| Compound | Symmetry | System | Theory | Remark | Enthalpy of formation [eV per atom] | measured |
|---|---|---|---|---|---|---|
| rutile MoO2 | P42/mnm | started as rutile | DFT (PBEsol) | doubtful: it includes the strain energy of another functional's geometry | -1.79 | formation enthalpy -130 kcal/mol, or -1.879 eV/atom (tetragonal, TiO2 type, 298 K) |
| SrPbTi2O6 | I-42m | - | DFT (PBEsol) | doubtful: it includes the strain energy of another functional's geometry | -2.79 | - |
| Ca$_2$Sc$_2$CAs$_2$ | P-6m2 | - | DFT (PBEsol) | - | -0.57 | - |
| TaNbCN | P3m1 | - | PET-OMat-S (machine-learned potential) | - | -0.76 | - |